First-principles data

GaLiS₂ (I-42d) by r²SCAN+rVV10 → density 2.97 g/cm^3, energy relative to competing phases -97 meV/atom, cohesive energy of the solid 3.89 eV per atom; vs expt.: GaLiS2 (Pna21): density 2.94 g/cm³ (calculated X-ray density)
PtLiK (P4/nmm) by DFT (r2SCAN) → density 5.72 g/cm^3, cohesive energy of the solid 2.91 eV per atom